DFT results

Compound  Space group  Case  Functional  Result
InGaTe$_{2}$  R$\bar{3}$m, #166  -  r2SCAN meta-GGA  unit-cell edge length a 4.273 Å; c 21.08 Å
KCaCO$_{3}$F  P$\bar{6}$m2, #187  (11$\bar{2}$0) surface, 12.9 Å film  HSE06@PBE  EA 1.48 eV